NiSi2 [Fm-3m], In migration by the vacancy mechanism, fluorite-type, on Ni's site, paired with a vacancy of Ni | r²SCAN (remark: In r2SCAN the search met a form with two or more host atoms on other elements' sites, 3.3 eV under the path's top) | migration barrier (in all three dimensions) 3.83 eV
HfZrO4, He migration by the interstitial mechanism, ordered ferroelectric, charge 0 | r²SCAN (remark: this method missed its lab check) | migration barrier (within the (0 1 0) plane) 1.40 eV